DFT results

Within r²SCAN+rVV10, the (211) surface of MgGa2Se4 (I-4) is found to have an E_surf of 0.7 J/m2.
Within HSE06, In2GeSe (I-42d, No. 122) is found to have a computed lowest direct bandgap of 0.41 eV.
Within r2SCAN, CaWO4 (I41/a) is found to have a formation energy of -2.9 eV/atom. Experiment gives it a formation enthalpy of -1645.2 kJ/mol (single crystal, 298 K).
Within r²SCAN+rVV10, the rock-salt lead polonide (110) surface is found to have an E_surf of 0.4 J/m2.